Computed values

BaGe<sub>2</sub>IrNi in I-4m2; r2SCAN meta-GGA; imaginary part of the interband dielectric function at 3 eV 9.8; imaginary part of the interband dielectric function at 5 eV 6.7
Ga<sub>2</sub>PtY<sub>5</sub> in I4/mcm; r2SCAN meta-GGA; imaginary part of the interband dielectric function at 0.5 eV 64; imaginary part of the interband dielectric function at 0.75 eV 44; imaginary part of the interband dielectric function at 1 eV 33; imaginary part of the interband dielectric function at 1.25 eV 28; imaginary part of the interband dielectric function at 1.5 eV 26; imaginary part of the interband dielectric function at 2 eV 14
Pb<sub>4</sub>Th<sub>5</sub> in P6<sub>3</sub>/mcm; r2SCAN meta-GGA; imaginary part of the interband dielectric function at 0.5 eV 47; imaginary part of the interband dielectric function at 0.75 eV 47; imaginary part of the interband dielectric function at 1 eV 32; imaginary part of the interband dielectric function at 1.25 eV 31; imaginary part of the interband dielectric function at 1.5 eV 29; imaginary part of the interband dielectric function at 2 eV 23
Ag<sub>6</sub>AlZn<sub>12</sub> in R-3; r2SCAN meta-GGA; imaginary part of the interband dielectric function at 3 eV 11; imaginary part of the interband dielectric function at 5 eV 2.6